Calculated properties

OH-terminated α-cristobalite SiO2(101) with 4.9 single Si-OH groups per nm², band of the O-H stretch of weakly hydrogen-bonded OH bonded to Si (the higher in wavenumber of 2 such; 2 modes per cell) at the reacting site before the step O-H* + Hf(OEt)4 → O-Hf(OEt)3* + EtOH, 1.6 nm² cell
functional: r2SCAN+rVV10
remark: such values missed their lab check in r2SCAN+rVV10; rough for a hydrogen-bonded group
anharmonic frequency (Morse estimate): 3582 1/cm

β-Si3N4(10-10) surface terminated with 4.5 NH2 and 4.5 NH per nm², band of the symmetric N-H stretch of weakly hydrogen-bonded NH2 bonded to Si (one mode per cell) at the reacting site after the step N-H* + Hf(NMe2)4 → N-Hf(NMe2)3* + HNMe2, 1.3 nm² cell
functional: r2SCAN+rVV10
remark: such values missed their lab check in r2SCAN+rVV10; the product may have lower forms; rough for a hydrogen-bonded group
anharmonic frequency (Morse estimate): 3279 1/cm

(2×1)-reconstructed Ge(100) surface with each dimer capped by one SH and one H and all SH on the same side of the row, band of the S-H stretch of weakly hydrogen-bonded SH bonded to Ge (the higher in wavenumber of 2 such; one mode per cell) at the reacting site after the step S-H* + Hf(NMe2)4 → S-Hf(NMe2)3* + HNMe2, 1.3 nm² cell
functional: r2SCAN+rVV10
remark: the product may have lower forms; rough for a hydrogen-bonded group
anharmonic frequency (Morse estimate): 2491 1/cm

(10-10) face of AlN whose topmost Al atoms each carry one NH2 and whose topmost N atoms each carry one H, band of the N-H stretch of weakly hydrogen-bonded NH bonded to Al and Hf (one mode per cell) at the reacting site after the step N-H* + Hf(NMe2)4 → N-Hf(NMe2)3* + HNMe2, 0.9 nm² cell
functional: r2SCAN+rVV10
remark: noisy force constants; the product may have lower forms; rough for a hydrogen-bonded group
anharmonic frequency (Morse estimate): 3241 1/cm